First-principles data

DFT (LDA) run on orthorhombic Ag₄Cd₂SiGeS₄Se₄ in No. 38 (remark: doubtful: it includes the strain energy of another functional's geometry) finished: energy of mixing ΔE_mix (reference states: Ag₂CdSiS₂Se₂ and Ag₂CdGeS₂Se₂, both in space group Fmm2) = 0.810 meV atom⁻¹